Simulation summary

At the GGA-PBEsol level, ordered PtGe0.25Si0.75 (#160) shows a volume of 15.0 Å³/atom. According to SevenNet-l3i5 (machine-learned potential), CoNi3Cu8 (#221) has a volume of 13.6 Å³/atom. At the GGA-PBEsol level, Mo3Co2Ni (#65) shows a volume of 12.6 Å³/atom. At the revPBE+D3(BJ) level, Ba2Ag2CS (P-6m2) shows a volume of 23.5 Å³/atom.